## non-crystalline InGaZnO4, O atom (of a hydroxyl; neighbours Ga at 1.93 Å (which has 3 O), In at 2.62 Å (6 O); H at 0.992 Å; 0.99 Å from the defect) at interstitial H (charge -1; as a hydroxyl; nearest metals Ga at 2.2 Å, Zn at 2.3 Å, Ga at 2.7 Å, Ga at 2.7 Å and In at 3.0 Å)
LAK ΔSCF on r2SCAN geometries results
remark: a learned potential made the glass; metals trap two of the electrons, and in HSE06 such forms are almost never as stable as charge +1; without the cell's charged background, about 0.2 eV higher per unit of positive charge
O 1s XPS binding energy shift vs. the mean over O atoms in the defect-free film: 0.93 eV